Q: What does DD-r2SCAN give for the S(O) defect in β-gallium oxide (C2/m) (O sublattice position coordinated by 3 Ga atoms, mean separation 1.91 Å, total spin magnetization 0 μB (charge state +2), 1 μB (charge state +1)) (remark: a lower electronic state was found; one charge is never the lowest (negative U); one vibration describes it poorly; from an extrapolated curve; such values missed their lab check)?
A: The electron–phonon coupling strength (Huang–Rhys factor) in charge state +1, from the geometry of charge state +2 is 74.

Task: estimate the DFT-PBEsol result for a bcc W bicrystal with Si at its Σ3 (110) twist boundary (area per solute atom of 0.85 nm²) (remark: the same calculation in r2SCAN missed its lab check).
Answer: impurity segregation energy from substitutional solution in bulk tungsten, energetically most favourable site (negative if bound) -0.27 eV

Task: estimate the r2SCAN on r2SCAN+rVV10 geometries result for the reaction Si-H + NH3 → Si-NH2 + H2 of one molecule with one Si-H bond in hydrogenated amorphous silicon, with 10% H (modelled as H12Si108) (at one 1.51 Å bond picked for a low product, with the attacked Si bonded to 1 H and 3 Si, and the leaving H to 1 Si) (remark: barely checked against measurements; a learned potential made the glass; probably about 0.2 eV too low, to judge by coupled cluster on molecules; the highest of 2 saddles).
Answer: Ea (from the molecule's lowest state next to the bond) 0.82 eV

Task: estimate the RPBE//r2SCAN+rVV10 result for the etch step COF2(g) → COF (on 1 N) + F (on 1 Si) (COF2 breaking its C-F bond) on uncovered (10-10) surface of beta-phase Si3N4 (cell area 1.32 nm²) (remark: not checked against measurements).
Answer: initial-state adsorption energy Ead (negative for binding) -0.34 eV and product energy relative to the separated reactants -1.25 eV

Q: What does LAK on r2SCAN geometries give for an O atom (bonded to 3 In and 1 Zn; 3.51 Å from the defect) at interstitial H (charge -1; as H on metal; nearest metals Ga at 1.8 Å, In at 1.9 Å, Zn at 3.0 Å, In at 3.4 Å and In at 3.4 Å) in amorphous multicomponent oxide with In, Ga and Zn cations in a mole ratio of 3:1:1 (remark: such values missed their lab check; a learned potential made the glass; usually not the lowest form at this charge)?
A: The electric quadrupole coupling constant C_Q of the O-17 nucleus is 1.98 MHz.

Q: What does PBEsol on r2SCAN geometries give for one impact of a neutral 5 eV O atom on fluorinated monoclinic HfO2(-111) with 18.3 × 10¹⁴ F atoms/cm² (straight down the normal, aimed 1.14 Å off the F atom sitting 1.0 Å above the top and 1.30 Å off the Hf atom sitting 0.5 Å below the top, slab at 0 K, at the point of strongest force on the projectile) (remark: not checked against measurements; one trajectory, not a mean)?
A: The E_pot relative to the resting slab plus the isolated projectile is 1.65 eV.

Task: estimate the ωB97X-D3(BJ) result for the gas-phase formation of SiH3NHN(CH3)2 and HN(CH3)2 from SiH3N(CH3)2 and (CH3)2NNH2 by protonolysis.
Answer: activation entropy at 298 K and 1 bar relative to the separated reactants on the singlet surface -193.5 J/(mol K) and ZPE contribution to ΔH‡ relative to the separated reactants on the singlet surface -3.5 kJ/mol

Task: estimate the binary-encounter-Bethe (BEB) theory on G0W0 levels//ωB97X-D3(BJ) result for gaseous SiMe2(tBu) (name: (tert-butyl)dimethylsilicon) (remark: not checked against measurements).
Answer: electron energy at the ionization cross section maximum 68 eV

Q: What does hybrid DFT (HSE06) give for the Sn(As) defect in zinc-blende gallium arsenide (net magnetization 1 μB (q = 0), 0 μB (q = -1)) (remark: such barriers missed their lab check, and real ones can be far lower)?
A: The Eb,n (classical, CC diagram, q = 0 before capture) is 0.78 eV.

Q: What does DFT-PBEsol give for the Rh(Si) defect in zinc-blende Ge0.5Si0.5 (ordered structure, neutral charge state with 1 unpaired electron) (remark: rough, as its electronic state depends on the k-points)?
A: The d(Rh–Ge) to the closest Ge atom is 2.36 angstrom, the bond-stretching force constant k between Rh and its nearest Ge neighbor is 9.5 eV/Å², the distance from Rh to each of its 2nd to 4th closest Ge neighbours is 2.37 angstrom and the radial force constant kr between Rh and each of the 2nd to 4th closest neighbouring Ge atoms is 8.4 eV/Å².

Task: estimate the hybrid DFT (HSE06) result for B on Ge's site next to S on Ge's site in diamond-cubic Ge (Fd-3m) (at the measured lattice, charge 0, spin 1/2, about Cs symmetry, nucleus: Ge with 4 Ge at 2.44 to 2.45 Å, 3.95 Å from the atom with the most spin).
Answer: net spin within the atom's Voronoi cell 0.039 electrons, Ns↑ − Ns↓ in the atom's PAW sphere 0.006 electrons, atomic p spin population ρp (PAW sphere) 0.015 electrons and d-projected spin magnetization within the atom's PAW sphere 0.002 electrons

Q: What does DFT (r2SCAN) give for heavily doped SiGe (F-43m) with 1.56% substitution of Si by Mn ([Mn] = 3.7×10²⁰ cm⁻³) (periodically doped ordered alloy, neutral impurities, r2SCAN cell parameters from before doping, excluding SOC) (remark: not checked against measurements; its carriers are neither clearly free nor bound; the valence band edge is ill-defined)?
A: The calculated center of gravity of the majority-spin in-gap impurity band relative to the valence-band maximum is 0.32 eV, the calculated bottom of the majority-spin impurity band in the band gap, measured from the valence band maximum is 0.11 eV, the calculated in-gap impurity band (IB) upper edge for majority spin (VBM = 0) is 0.51 eV, the occupancy of the majority-spin in-gap impurity band is 3 %, the fraction of the majority-spin in-gap impurity band localized on Mn is 19 % and the contribution of the atoms neighboring Mn to the majority-spin in-gap impurity band is 29 %.

Task: estimate the hybrid DFT (HSE06) result for the Rh(Zn) defect in B4 zinc oxide (charge +2, spin 1/2, about Cs symmetry, nucleus: Zn with 4 O at 1.92 to 2.09 Å, 3.0 Å from the atom with the most spin, mean of 2 alike) (remark: the isotropic part lacks core polarization).
Answer: ⁶⁷Zn A-tensor principal value closest to zero -1.77 MHz, intermediate-magnitude principal value of the ⁶⁷Zn hyperfine tensor -2.17 MHz and zinc-67 hyperfine interaction along the principal axis of strongest coupling -2.20 MHz

Task: estimate the hybrid DFT (HSE06) result for the Al(Zr)-C(O) complex in monoclinic zirconia (P2_1/c) (charge +2, spin 1/2, on the O site with 3 Zr at a mean 2.09 Å, about C1 symmetry, nucleus: Al with 4 O at 1.81 to 1.94 Å and 1 C at 1.94 Å, part of the defect, 1.94 Å from the atom with the most spin).
Answer: aluminum-27 nuclear quadrupole coupling eQV_zz/h -8.24 MHz, EFG asymmetry parameter η 0.42, net spin within the atom's Voronoi cell 0.034 electrons, Ns↑ − Ns↓ in the atom's PAW sphere 0.011 electrons, atomic p spin population ρp (PAW sphere) 0.015 electrons and d-projected spin magnetization within the atom's PAW sphere 0.007 electrons

Q: What does PBEsol on HSE06 geometries give for the B(C)-N(C) complex in carbon (Fd-3m) (charge -1, spin 1/2, about Cs symmetry, nucleus: N with 2 C at 1.45 Å and 1 B at 1.52 Å, part of the defect, 2.0 Å from the atom with the most spin)?
A: The a_iso(¹⁴N) is 84.4 MHz, the dipolar hyperfine coupling T of ¹⁴N (A∥ = A_iso + 2T) is 10.9 MHz, the CQ(¹⁴N) is -3.49 MHz and the net spin within the atom's Voronoi cell is 0.197 electrons.

Q: What does r2SCAN+rVV10 on rev-vdW-DF2 geometries give for an ordered monolayer of the alkyne C14H26 (R-C≡CH → RCC* + ½ H2, R = dodecyl) on clean silver (111) surface (coverage 5.56 molecules nm⁻², 2 per surface cell) (remark: not checked against measurements)?
A: The ΔE_rxn per molecule (vs uncoated surface + gas, negative if favourable) is -1.17 eV and the bare-surface work function Φ0 is 4.53 eV.

Q: What does RPBE give for migration of Cu atoms along the symmetric Σ7 [-111] tilt grain boundary on the (321) plane in fcc Ir (remark: the same calculation in r2SCAN missed its lab check)?
A: The substitutional copper energy relative to the most stable copper state there is 0.00 eV, the energy difference between the substitutional Cu–vacancy pair on Ir sites and the most stable state of Cu there is 1.15 eV and the relative energy of the Cu interstitial or interstitialcy, referenced to the most stable Cu state there is 0.97 eV.

Task: estimate the DFT (r2SCAN) result for an O vacancy with added H near the interface of SiO2 on Si(001) (0.5 Å into the amorphous SiO2 from interface 1) (remark: one site in one model; the passivant doesn't stay bonded at the defect; its rebonding leaves an atom further out short of a bond; not checked against measurements).
Answer: H binding energy at fixed charge state q = +2 (free-atom reference, positive = bound) 1.37 eV

Task: estimate the DFT-PBEsol result for antipolar orthorhombic (Pbca) HfO2 with Se on 3.12% of the anion sites (relaxed lattice, Hf32O62Se2 simulation cell) (remark: not checked against measurements).
Answer: ΔE relative to the polar Pca2_1 phase -21.2 meV per formula unit

Task: estimate the RPBE result for C diffusion along the (20-21)[1-210] symmetric tilt grain boundary in hcp Ru (remark: the same calculation in r2SCAN missed its lab check).
Answer: segregation energy, E_seg, with respect to the most stable bulk site in Ru (negative for attraction) -1.15 eV

Q: What does r2SCAN+rVV10//rev-vdW-DF2 give for RhCl(PF3)2* → RhCl(PF3)* + PF3* on Rh(211) precovered with 11.2 B atoms/nm² (supercell area of 1.78 nm²) (remark: the same calculation in rev-vdW-DF2 missed its lab check on clean surfaces' barriers; the surface itself rearranges; a bond is so stretched that an adsorbate may be little more than its pieces; it may split as it lands; the slab's lower magnetic state isn't used)?
A: The activation barrier relative to the adsorbed reactant is 0.11 eV.

Task: estimate the HSE06 on r2SCAN geometries result for an In atom (bonded to 6 O at 2.13 to 2.35 Å) (the higher in coupling of 2 such) in amorphous multicomponent oxide with In, Ga and Zn cations in a mole ratio of 4:1:1 (quenched, defect-free, sample ID 5) (remark: such values missed their lab check, which had only other elements; a learned potential made the glass).
Answer: C_Q (e²qQ/h) of ¹¹⁵In 256 MHz

Task: estimate the PBE0-D3(BJ)//ωB97X-D3(BJ) result for the gas-phase formation of Pt(CH3O)2(CO)2 and CH4 from Pt(CH3O)(CH3)(CO)2 and CH3OH by protonolysis (remark: the same calculation in ωB97M-V missed its lab check on transition metals' reaction enthalpies).
Answer: ΔrH(298 K) 1.7 kJ/mol

Q: What does DD-PBE0 on HSE06 geometries give for the Ir(In) defect in c-indium oxide (charge +1, spin 1/2, on the In site with 6 O at a mean 2.18 Å, about Ci symmetry, nucleus: In with 6 O at 2.13 to 2.24 Å, 3.35 Å from the atom with the most spin, mean of 2 alike)?
A: The indium-115 quadrupole coupling constant eQV_zz/h is 136 MHz and the net spin within the atom's Voronoi cell is -0.001 electrons.

Task: estimate the PBEsol on HSE06 geometries result for the Y(Al)-Zr(Al) complex in sapphire (alumina) (charge -1, spin 1, about C1 symmetry, nucleus: Al with 6 O at 1.73 to 2.05 Å, 3.64 Å from the atom with the most spin) (remark: the isotropic part lacks core polarization).
Answer: ²⁷Al Fermi contact coupling A_iso 12.0 MHz and ²⁷Al dipolar hyperfine coupling b (A∥ = a_iso + 2b) 0.69 MHz

Q: What does DFT-PBEsol give for the band of the antisymmetric Ti-N stretch of N bonded to Mo and five Ti (the lower in wavenumber of 2 such; one mode per cell) at the reacting site after the step MoO2Cl2 → MoO2Cl* + Cl* on bare TiN(100) surface (1.2 nm² surface cell) (remark: such values missed their lab check in r2SCAN+rVV10; the product may have lower forms)?
A: The wave number (harmonic) is 518 cm⁻¹.

Task: estimate the HSE06 on r2SCAN geometries result for Se-doped GaP (F-43m, 6.25% of P sites substituted, 1.5×10²¹ cm⁻³) (periodic dopants in the neutral charge state, lattice vectors of the r2SCAN-relaxed undoped host, spin-orbit effects omitted) (remark: not checked against measurements; the sampled k-points may miss some valleys).
Answer: Fermi level position above the CBM 0.387 eV

Q: What does DFT-PBEsol give for N diffusion along the Σ17 (530)[001] symmetric tilt grain boundary in bcc Mo (remark: the same calculation in r2SCAN missed its lab check)?
A: The segregation energy, E_seg, with respect to the most stable bulk site in Mo (negative for attraction) is -1.89 eV.

Task: estimate the RPBE on r2SCAN geometries result for a knocked-on gallium atom in gallium antimonide (F-43m) (4-fold coordinated by Sb, 144 atoms in the cell, 0 K, knock-on direction ≈3° from [100] and 53° from an outward bond vector, Sb atom 4.7 Å ahead and 2.0 Å off that line, one run with recoil energy 13.1 eV) (remark: not checked against measurements).
Answer: total formation energy of the relaxed residual defects 1.25 eV

Task: estimate the hybrid DFT (HSE06) result for Zr on Al's site next to interstitial H in wurtzite AlN (P63mc) (charge -1, spin 1/2, about Cs symmetry, nucleus: Zr with 1 H at 1.85 Å and 5 N at 2.09 to 2.81 Å, part of the defect and with the most spin) (remark: hardly checked against measurements for such a metal; much of the isotropic part may be the PAW potential's error; the isotropic part is numerically unsure by about 3 MHz; the orbital term is left out, and may be large; the isotropic part lacks core polarization).
Answer: isotropic ⁹¹Zr HFCC 68.6 MHz

Q: What does ωB97M-V/SMD//B3LYP-D4 give for the aqueous cleavage of the Si-O bond of Si(CH3)2-O in the ring Si(CH3)2O(SiH2O) (a cluster model of a low-k organosilicate) by acid hydrolysis with H3O⁺ (3 further explicit waters, etchant at 1 mol/L, associative path) (remark: this method missed its lab check; probably too high, as the hydronium must stay beside the bond)?
A: The electronic energy of the pre-reaction complex with respect to the separated reactants is -29.8 kJ/mol, the ΔE_elec of TS1 (Si-O formation) vs. separated reactants is -15.2 kJ/mol, the electronic energy of the adduct intermediate relative to the separated reactants is -18.8 kJ/mol, the relative electronic energy of transition state 2 (Si-O scission and H transfer, separated reactants as zero) is -12.6 kJ/mol and the E_elec(PC) rel. to isolated reactants is -124.4 kJ/mol.

Q: What does r2SCAN+rVV10 give for the reaction Si-OH + H2S → Si-SH + H2O of one molecule with one Si-OH bond in amorphous SiO2 with one OH group to six Si (modelled as Si36O75H6) (at one 1.61 Å bond picked for a low transition state, with the attacked Si bonded to 4 O, and the leaving O to 1 H and 1 Si at an angle of 125° to the bond) (remark: this method missed its lab check on reaction energies; the glass is a bond-switching model)?
A: The G(products) − G(reactants) at 25 °C with the by-product in the gas phase and each gas at 1 bar is 0.91 eV, the G(products) − G(reactants) at 400 °C with the by-product in the gas phase and each gas at 1 bar is 0.92 eV and the G(products) − G(reactants) at 900 °C with the by-product in the gas phase and each gas at 1 bar is 0.93 eV.